DFT results

DFT (r2SCAN) run on Er(ClO4)3 (space group No. 176) finished: electron effective mass = 1.20 mₑ
r²SCAN+rVV10 run on MgSe (space group No. 166) finished: electron effective mass = 0.26 mₑ
r²SCAN+rVV10 run on LiBaScTe3 (space group Cmcm) finished: electron effective mass = 0.53 mₑ
r²SCAN+rVV10 run on ordered BCl2I (space group No. 6) finished: electron effective mass = 2.80 mₑ
DFT (r2SCAN) run on AgInW2O8 (space group P2/c) finished: electron effective mass = 4.10 mₑ
r²SCAN+rVV10 run on C10H6O6 (space group No. 15) finished: electron effective mass = 5.50 mₑ
r²SCAN+rVV10 run on SrNdAgSe2S (space group Cmcm) finished: electron effective mass = 0.67 mₑ
r²SCAN+rVV10 run on C4H4O2N2 (space group No. 2) finished: electron effective mass = 3.80 mₑ
r²SCAN+rVV10 run on C14H6BiClN2O4 (space group P-1) finished: electron effective mass = 6.20 mₑ
r²SCAN+rVV10 run on Rb2LiRhCl6 (space group No. 164) finished: electron effective mass = 1.70 mₑ
r²SCAN+rVV10 run on C4H12Cl4Se2Te (space group No. 14) finished: electron effective mass = 1.20 mₑ
r²SCAN+rVV10 run on WSe2 (space group P-6m2) finished: electron effective mass = 0.63 mₑ
r²SCAN+rVV10 run on IrSe2F (space group No. 160) finished: electron effective mass = 1.50 mₑ
r²SCAN+rVV10 run on MnSnS4 (space group No. 10) finished: electron effective mass = 0.71 mₑ
r²SCAN+U run on Ra2NiNpO6 (space group No. 225) finished: electron effective mass = 9.00 mₑ
r²SCAN+rVV10 run on Y2S2BrCl (space group No. 25) finished: electron effective mass = 0.96 mₑ
r²SCAN+rVV10 run on Zn4MnTe5 (space group No. 156) finished: electron effective mass = 4.50 mₑ
r²SCAN+rVV10 run on RbLuSe2 (space group No. 194) finished: electron effective mass = 0.50 mₑ
DFT (r2SCAN) run on Sr3N2 (space group No. 206) finished: electron effective mass = 0.27 mₑ
DFT (r2SCAN) run on Mn(BH4)2 (space group No. 118) finished: electron effective mass = 3.20 mₑ
r²SCAN+rVV10 run on Fr3RbTe2 (space group P-4m2) finished: electron effective mass = 0.29 mₑ
r²SCAN+rVV10 run on Ca2AcPaP4 (space group No. 10) finished: electron effective mass = 0.45 mₑ
r²SCAN+rVV10 run on C12H18Br2 (space group No. 14) finished: electron effective mass = 1.70 mₑ
r²SCAN+rVV10 run on Ba5O4(OH)2 (space group P-3m1) finished: electron effective mass = 0.84 mₑ